First-principles data

high-pressure clinoenstatite (MgSiO3) (C2/c), -0.75% biaxial strain in the (001) plane by HSE06+BSE -> refractive index at 589 nm with excitons 1.721; vs experimental value: unstrained MgSiO3 (enstatite): refractive index = 1.66 (at 589 nm, single listed value)
AlB2N3 (P3m1, no. 156), +0.5% uniaxial strain parallel to [11-20] by HSE06+BSE -> refractive index at 589 nm with excitons 2.261